At the r2SCAN+D3(BJ)-ATM level, a neutral In antisite on the Ti site in Ti2In2N (titanium indium nitride) (space group R-3m) (35 atoms per supercell) shows an electronic DOS in a window of about ±0.4 eV centered on the Fermi energy of 0.428 states/eV per atom.
At the GGA-PBEsol level, the (001) facet of BaAg2HfSe4 (barium silver hafnium selenide) (space group I222) (4.2 Å thick film) shows an EA of 3.3 eV.
At the MACE-MPA-0 (machine-learned potential) level, a neutral Si antisite on the Pt site (5-fold site) in La2VPt3Si4 (lanthanum vanadium platinum silicide) (space group P-4m2) (30-atom host supercell, chemical potentials taken from the elemental phases) shows an energy of formation of 1.8 eV.
According to BEEF-vdW, Mn6Co6WGe5 (manganese cobalt tungsten germanide) (space group Cm) (closely spaced dopants) (remark: doubtful: it includes the strain energy of another functional's geometry) has an E_int of the pair (< 0 for attraction) of -0.719 eV.
According to r2SCAN+D3(BJ), a Sb-on-Se substitution (site 2 of 8) in Hf2ZrSnSe8 (hafnium zirconium tin selenide) (space group P3m1) (1/24 substitution) (remark: doubtful) has a substitution energy of 2.7 eV.
At the GGA-PBEsol level, the (100) facet of ScRuCoP2 (scandium ruthenium cobalt phosphide) (space group I-4m2) (7.6 Å thick film) shows a workfunction of 4.5 eV.
According to r²SCAN, the (11-20) surface of CsCoF3 (space group P63/mmc) (6.2 Å film) has a VBM depth below vacuum of 4.0 eV.
According to PBEsol+DMFT, Ta5Ti2C7 (space group R-3m) has a max. long-lived d moment (PM state) of 0.049 μB and a largest instantaneous d-shell magnetic moment of 1.496 μB.
At the DFT-LDA level, a Mg-on-Na substitution in monoclinic caustic soda (space group P21/m) (1/8 substitution) shows a theoretical largest gap near E_F of 1.796 eV and a theoretical ε(lowest unoccupied) − ε(highest occupied) of 0.000 eV.
At the GGA-PBEsol level, a (10-10)-oriented film of Sr6RhSb2 (strontium rhodium antimonide) (thickness ≈ 8 Å, indices referred to the ordered cell) shows a workfunction of 2.6 eV.
According to GGA-PBEsol, the neutral H interstitial in LaGaSe2 (lanthanum gallium selenide) (space group Pmn21) (32 atoms per supercell) has a theoretical largest gap near E_F of 1.005 eV and a theoretical ε(lowest unoccupied) − ε(highest occupied) of 0.000 eV.
According to HSE12, TiSiO4 (space group P-421m) has a theoretical lowest direct bandgap of 3.944 eV.